DFT results

Formula; Symmetry; Case; Functional; Remark; Result
CsBa2Br4Cl; I4/mcm; -; HSE; -; calculated energy band gap 5.45 eV
monoclinic IrSbAs; P2_1/c, No. 14; -; r²SCAN; -; static εr 26.5
PbSnI4; Pmm2; -; HSE06+D3; -; E_form -0.56 eV atom⁻¹
cubic CsPbF3; -; -; r²SCAN; -; calculated energy band gap 3.19 eV
rhombohedral lithium yttrium selenide (LiYSe2); R-3m, No. 166; -; r2SCAN+rVV10; -; "density ρ 4.62 g/cm^3; decomposition energy ΔEd (compound minus competing phases) -60 meV atom⁻¹; cohesive energy per atom 4.81 eV atom⁻¹"
tetragonal PbBiO2Cl; I4mm, No. 107; -; r2SCAN+rVV10; -; E_form -1.48 eV atom⁻¹
tetragonal TlReO4; -; -; r2SCAN+rVV10; -; "frequency of the softest optical mode at the Brillouin-zone center 40 cm-1; wavenumber of the highest vibrational mode at the Brillouin zone center with TO–LO splitting 985 cm-1; smallest principal static dielectric constant 9.09"
tetragonal SeBr2Cl2; I-42m, No. 121; gap: HSE06, wavelength: 589, thickness: 500; r2SCAN with spin-orbit coupling, by independent particles and with the shift to HSE06's gap, where absorption reaches 1 per μm; by direct transitions alone, 0.11 eV above the indirect gap; absorption onset (α = 1 μm⁻¹) with SOC 3.30 eV
Cs2Nb3Sn5Br; R-3m; -; r²SCAN; -; "density ρ 5.16 g/cm^3; cohesive energy per atom 3.92 eV atom⁻¹; DOS at the Fermi level 0.412 per eV per atom"
tetragonal intermetallic Mg8PdHg; P4/mmm, No. 123; -; r²SCAN; -; "solar-weighted absorptance of a planar surface 15 %; Q_LSP (−ε′/ε″) at 800 nm 1.56; reflectance at 800 nm 85 %; daylight transmittance at a film thickness of 10 nm 22 %"
PtCuIn3Sn; Pmm2; -; GGA-PBEsol; -; E_form -0.26 eV atom⁻¹
cubic intermetallic Ta2WRe; Fm-3m, No. 225; -; phonons alone in r2SCAN, at 300 K; -; electron MFP at room temperature from r²SCAN 21.4 nm